Calculated properties

| formula | space group | case | theory | remark | calculated minimum direct band gap [eV] |
|---|---|---|---|---|---|
| MoSSe | #187 | +2% biaxial strain in the (0001) plane, other dimensions held | GFN1-xTB (tight binding) | doubtful: it relaxed to a cell whose proportions differ from the given one's by over 8% | 0.400 |
| zinc-blende BeS | F-43m | +1.5% uniaxial strain along [001] | HSE06@PBE | - | 6.734 |
| AlLiH₄ | #215 | +1.5% biaxial strain in the (110) plane, other dimensions held | PBEsol+D3 | - | 5.061 |
| PbCd4Se5 | Imm2 | +0.75% biaxial strain in the (010) plane | HSE06@PBE | - | 1.908 |